Simulation summary

- 3R-MoS2 in R3m, Ru on Mo's site: DD-RSH-CAM dNN(Ru–S) at q = 0 2.30 Å, displacement of Ru from the lattice site in charge state 0 0.26 Å, dNN(Ru–S) at q = -1 2.31 Å, displacement of Ru from the lattice site in charge state -1 0.27 Å